Simulation summary

TlLaTe2 (space group R3m) / r²SCAN / average volume per atom: 38.8 Å3/atom